[r²SCAN] ScLiSe₂ in P4/mmm: average volume per atom = 20 Å³ per atom